{"compound": "Co2Ca2Si", "space_group": "C2/c", "system": "ISPIN = 1", "method": "r2SCAN meta-GGA", "volume [Å³/atom]": 18.0}
{"compound": "CoBaS2", "space_group": "Pmmn", "method": "r2SCAN meta-GGA", "density [g/cm³]": 4.73, "energy above competing phases [meV/atom]": 60, "cohesive energy [eV/atom]": 4.58}